Calculations on Pb substituting for In (site 3 of 3) in In3GaSe4 (Cm) (1 in 12) with PET-OMat-S (machine-learned potential) (remark: doubtful: it includes the strain energy of another functional's geometry) yield a substitution energy of 1.06 eV. With hybrid DFT (HSE06), we obtain for a (10-10) slab of hexagonal UOs2 (P63/mmc, No. 194) (14.0 Å film) (remark: doubtful: it includes the strain energy of another functional's geometry) a surface energy of 2.68 J/m2.